{"formula": "NiHf₂Si₃", "sg": "Fmmm", "xc": "PBEsol", "enthalpy of formation [eV/atom]": -0.74}
{"formula": "Ag₄NaCl₅", "sg": "I4/mmm", "xc": "PET-MAD-S 1.6+D3(BJ) (machine-learned potential)", "V/N [Å³/atom]": 21.1}
{"formula": "Ru₂CaP₂", "sg": "I4/mmm", "case": "Sr-for-Ca substitution (SrCa), 1 out of 5", "xc": "HSE06", "density of states within about 0.4 eV of the Fermi energy [states/eV per atom]": 0.210}
{"formula": "Mo2PtAl9", "sg": "R3", "case": "neutral Al-on-Mo antisite (next to 9 Al and 3 Pt), 48-atom cell", "xc": "TASK", "remark": "doubtful: the average over energy may be far from the value at the Fermi level itself, and can even change the other way", "density of states within about 0.4 eV of the Fermi energy [states/eV per atom]": 0.284}
{"formula": "In3Al2P4As", "sg": "Imm2", "case": "(010) surface, 8.1 Å film", "xc": "vdW-DF2", "electron affinity (EA) [eV]": 4.11}
{"formula": "AgZr₄Hf", "sg": "P4/mmm", "xc": "PBEsol", "density of states within about 0.4 eV of the Fermi energy [states/eV per atom]": 1.075}
{"formula": "SnZnPdIr (100)", "sg": "I4̄m2", "case": "t_film = 12.4 Å", "xc": "LDA", "remark": "doubtful: it includes the strain energy of another functional's geometry", "surface formation energy [J/m^2]": 1.75}
{"formula": "ordered Hf₀.₅Zr₃Ti₂.₅FeSe₂", "sg": "Cm", "xc": "HSE06", "remark": "doubtful: it includes the strain energy of another functional's geometry", "enthalpy of formation [eV/atom]": -0.54}
{"formula": "Nb₂Ba₃LiO₉", "sg": "P3̄m1", "case": "neutral Li on the Nb site (LiNb), 30-atom cell, chemical potentials of the pure elements", "xc": "HSE06", "remark": "doubtful: it includes the strain energy of another functional's geometry", "formation energy [eV]": 15.28}
{"formula": "CaSr₄Ba (101)", "sg": "P4/mmm", "case": "t_film = 13.3 Å", "xc": "LDA", "remark": "doubtful: it includes the strain energy of another functional's geometry", "surface formation energy [J/m^2]": 0.45}
{"formula": "zirconium monochloride (ZrCl)", "case": "neutral Cl on the Zr site (ClZr) in a sheet, supercell of 36 atoms", "xc": "PBEsol", "density of states within about 0.4 eV of the Fermi energy [states/eV per atom]": 0.496}
{"formula": "BaSrAg2P2", "sg": "P-3m1", "case": "Ge substituting for P, 1 in 8", "xc": "r2SCAN", "a-axis length [angstrom]": 4.450, "unit cell dimension c [angstrom]": 8.757, "mean dopant-site bond length (CN = 3) [angstrom]": 2.598, "relative change in volume per atom [%]": 1.320}
{"formula": "MnPtSe4", "sg": "C2/m", "case": "Cr substituting for Mn, 1 in 6", "xc": "vdW-DF2", "remark": "not the ground state; doubtful: the moment doesn't fit the electron count, so bands are partly filled on this k-mesh", "net spin magnetisation per cell [Bohr magnetons]": 17.57, "largest atomic spin magnetic moment [Bohr magnetons]": 3.065}
{"formula": "SnMnTl₂Te₄ (100)", "sg": "I4̄2m", "case": "t_film = 4.2 Å", "xc": "HISS", "remark": "not the ground state", "valence band maximum below the vacuum level [eV]": 5.66}
{"formula": "ordered Cs₀.₅Li₀.₅Cl", "sg": "P4/nmm", "case": "Br-for-Cl substitution (BrCl) (6-fold site), 1 out of 16", "xc": "TPSSh", "calculated max. energy gap near EF [eV]": 6.388, "calculated electronic gap between occupied and empty levels [eV]": 6.388}
{"formula": "SrYSb", "sg": "I4/mmm", "xc": "PBEsol", "compression modulus [GPa]": 39}
{"formula": "Zn₃Cu₂Rh₂", "sg": "R3̄m", "case": "Ru-for-Rh substitution (RuRh), 12.5% Ru substitution", "xc": "PBEsol", "density of states within about 0.4 eV of the Fermi energy [states/eV per atom]": 0.550}
{"formula": "ordered In₀.₂₅Ga₀.₇₅Te₀.₂₅Se₀.₇₅", "sg": "P1", "case": "P-for-Se substitution (PSe) (site 6 of 6), 1 out of 12", "xc": "BEEF-vdW", "remark": "doubtful: the moment doesn't fit the electron count, so bands are partly filled on this k-mesh", "net spin magnetisation per cell [Bohr magnetons]": 0.555, "largest atomic spin magnetic moment [Bohr magnetons]": 0.048}
{"formula": "ordered PbZnSe₁.₆Te₀.₄", "sg": "P1", "case": "S-for-Se substitution (SSe) (site 8 of 8), 1 out of 16", "xc": "HSE06", "calculated max. energy gap near EF [eV]": 1.341, "calculated electronic gap between occupied and empty levels [eV]": 1.341}
{"formula": "TaNb3C2", "sg": "Pmn21", "case": "(100) surface, 6.1 Å film", "xc": "r2SCAN+rVV10", "work function φ [eV]": 3.56}
{"formula": "Zr4NiS8", "sg": "C2/m", "xc": "r2SCAN", "Debye temperature (elastic) [K]": 344.1}
{"formula": "CuPt₃Mn (001)", "sg": "Cmcm", "case": "t_film = 3.9 Å", "xc": "r2SCAN+rVV10", "remark": "not the ground state", "density of states within about 0.2 eV of the Fermi energy [states/eV per atom]": 0.773, "electron spin polarization in an energy window around EF [%]": 3.30, "largest atomic spin magnetic moment [Bohr magnetons]": 4.388}
{"formula": "indium bismuthide (InBi)", "sg": "Pmmn", "case": "(010) slab, t_film = 8.5 Å", "xc": "r2SCAN", "remark": "doubtful", "work function φ [eV]": 4.43}
{"formula": "Mg2Ir3Zn3", "sg": "Amm2", "case": "Co substituting for Ir (site 2 of 2), 1 in 9", "xc": "r2SCAN", "a-axis length [angstrom]": 2.834, "b-axis length [angstrom]": 11.91, "unit cell dimension c [angstrom]": 7.032}